Sc2PtGe [P2_1/m], species: CH4 H2 | r2SCAN | energy released on CH4 uptake: 1.37 eV per molecule | first-step gravimetric CH4 capacity: 1.5 % | energy released on H2 uptake: 1.13 eV per molecule | first-step gravimetric H2 capacity: 0.56 %